First-principles data

Formula & Space group & Method & Result \\
\hline
InAl2Sb3 & Cc & r²SCAN+rVV10 & mean Bader atomic volume of indium 26.7 Å3; mean Bader atomic volume of aluminum 10.3 Å3; mean Bader atomic volume of antimony 45.9 Å3 \\
Ru4Rh2Pt3 & C2/m & r2SCAN meta-GGA & mean Bader atomic volume of ruthenium 13.2 Å3; mean Bader atomic volume of rhodium 13.5 Å3; mean Bader atomic volume of platinum 15.8 Å3 \\
CaZn$_{3}$Ga$_{2}$ & Immm & r2SCAN meta-GGA & mean Bader atomic volume of calcium 13.5 Å3; mean Bader atomic volume of zinc 18.2 Å3; mean Bader atomic volume of gallium 20.8 Å3 \\
ScCuGa & Pnma & r2SCAN meta-GGA & mean Bader atomic volume of scandium 11.5 Å3; mean Bader atomic volume of copper 17.9 Å3; mean Bader atomic volume of gallium 19.7 Å3 \\